Computed values

Crystal	Space group	Case	Method	Remark	Isotropic HFCC of niobium-93 [MHz]	Anisotropic hyperfine constant b of ⁹³Nb (A∥ = a + 2b) [MHz]
monoclinic HfO2	P21/c	Nb on Hf's site next to Y on Hf's site, charge +1, spin 1/2, about C1 symmetry, nucleus: Nb with 7 O at 1.88 to 2.24 Å, part of the defect, 3.71 Å from the atom with the most spin	DD-PBE0 on HSE06 geometries	transition-metal guests' couplings missed their lab check	-1.59	0.35